First-principles data

DFT (r2SCAN) predicts that an O atom (bonded to 1 In, 1 Ga and 1 Zn; 3.66 Å from the defect) (the higher in coupling of 2 such) at interstitial H (charge +1; as a hydroxyl; nearest metals Ga at 2.5 Å, Zn at 2.5 Å, Zn at 2.7 Å, Ga at 2.7 Å and Ga at 2.8 Å) in amorphous InGaZnO4 (remark: such values missed their lab check; a learned potential made the glass; includes a lasting rearrangement of the glass) has an electric quadrupole coupling constant C_Q of the O-17 nucleus of 5.28 MHz and an electric field gradient asymmetry parameter of 0.24.